FrRbMnF5 (space group Pmmm) by HSE06 => speed of sound (shear waves, polycrystal) 1.568 km s⁻¹, Debye temperature from elastic wave velocities 187.0 K
CaLaGdCu6 (space group P6/mmm) by PET-OMat-S (machine-learned potential) => speed of sound (shear waves, polycrystal) 1.619 km s⁻¹, Debye temperature from elastic wave velocities 200.8 K
AgHgInTe3 (space group Cc) by PET-OMat-S (machine-learned potential) => speed of sound (shear waves, polycrystal) 1.450 km s⁻¹, Debye temperature from elastic wave velocities 146.8 K
Al2 Mn1 Si1 (space group #139) by LDA (remark: doubtful) => speed of sound (shear waves, polycrystal) 3.620 km s⁻¹, Debye temperature from elastic wave velocities 515.4 K
VRe (space group Imma) by PBEsol => speed of sound (shear waves, polycrystal) 3.224 km s⁻¹, Debye temperature from elastic wave velocities 448.3 K
KTaO3 (space group Cmmm) by r2SCAN => speed of sound (shear waves, polycrystal) 3.235 km s⁻¹, Debye temperature from elastic wave velocities 452.6 K; vs experimental value: KTaO3 (Pm-3m): Debye temperature 311 K (single crystal)
Co1 Cu1 Ni2 Rh4 (space group #99), keeping the CoPt4Ni2Cu lattice by PBEsol => speed of sound (shear waves, polycrystal) 2.838 km s⁻¹, Debye temperature from elastic wave velocities 401.1 K
C1 N2 Nb2 W2 (space group #5), ordered, space group C2 by PET-MAD-S 1.6 (machine-learned potential) => speed of sound (shear waves, polycrystal) 3.035 km s⁻¹, Debye temperature from elastic wave velocities 447.2 K